First-principles data

r²SCAN+rVV10 predicts that CrSe2 (R-3m) (remark: without LO-TO splitting) has a highest zone-center phonon of 253 cm⁻¹.
DFT-PBEsol predicts that MoNbO9W (P3m1, no. 156) (remark: doubtful) has a formation energy of -2.09 eV per atom.
LAK gives AuCs5O2Se (P4/mmm, no. 123) (remark: doubtful) a hole mass (harmonic mean over directions) of 1.956 m_e.
hybrid DFT (HSE06) predicts that Ga4MgO7 (C2/c, no. 15) (at 3 gigapascals) has a calculated smallest direct gap of 4.624 eV.
hybrid DFT (HSE06) predicts that Hg4MgS4Te (Imm2, no. 44) has a calculated smallest direct gap of 0.360 eV.
DFT (r2SCAN) predicts that Al2GeO5 (Cmcm) has a formation energy of -2.71 eV per atom.
DFT-PBEsol gives Cu3PtRh2 (P3m1, no. 156) a density of states within about 0.2 eV of the Fermi level of 1.183 states/eV per atom, a shear modulus (Hill average) of 92.44 GPa, a Young's modulus (Hill average) of 243.9 GPa, an elastic constant C11 of 387.4 GPa, an elastic constant C12 of 162.7 GPa and an elastic constant C13 of 142.4 GPa.
hybrid DFT (HSE06) predicts that CdN6 (C2, no. 5) (uniaxial strain ∥ [100]: -2.4%) has a calculated smallest direct gap of 3.609 eV.
hybrid DFT (HSE06) predicts that CuGe3La (I4mm, no. 107) has a density of states within about 0.2 eV of the Fermi level of 0.275 states/eV per atom.
DFT-PBEsol predicts that O3Sr2Zn (Pnma, no. 62) has a volume of 14.3 Å³ per atom.
TASK gives GaHI (Immm) an electron effective mass of 0.32 electron masses.
DFT-PBEsol predicts that C40 VSi2 (P6222) (-1% biaxial strain in the (11-20) plane) has a lowest optical phonon at the zone centre (negative if imaginary) of 155.8 cm⁻¹.